## gas-phase dissociation Si(NH2)(NMe2) → Si(NH2) + NMe2
CCSD(T)//ωB97X-D3(BJ) results
remark: not checked against measurements
bond dissociation energy at 0 K: 3.79 eV